DFT results

According to transition-state theory on RPBE//r²SCAN+rVV10, the reaction O-H* + WF6 → O-WF5* + HF (first ligand exchange) on α-quartz SiO₂(101̄0) terminated by vicinal silanols at 7.6 per nm² (cell cross-section 1.31 nm² parallel to the surface) (remark: r2SCAN+rVV10 missed its lab check on barriers) has a log10(rate/s⁻¹) per free site from the gas at 1 Torr, 100 °C of -20.1, a log10(rate/s⁻¹) per free site from the gas at 1 Torr, 200 °C of -15.8, a log10(rate/s⁻¹) per free site from the gas at 1 Torr, 300 °C of -13.0 and a log10(rate/s⁻¹) per free site from the gas at 1 Torr, 400 °C of -10.9.